Simulation summary

At the DFT-HSE06 level, the (Mg_Si + C_O) complex in quartz (silicon dioxide) (No. 154) (global-minimum configuration found for each charge state) (remark: the spin is unsure; depends on the cell's size; its two charges lie on unlike sites or axes; not checked against measurements) shows a dε(0/-1)/dP, referenced to the VBM of 62 meV/GPa and a pressure dependence of the (0/-1) level depth below EC, d(EC − ET)/dP of 43 meV/GPa.